Crystal, Theory, Remark, Electron Schottky barrier [eV], Hole Schottky barrier [eV]
Im-3m W(110) on C2/m GaTe(20-1), r²SCAN+rVV10 with HSE06 band edges, this method failed a lab check: a barrier's change between two metals on one substrate, 1.13, 0.52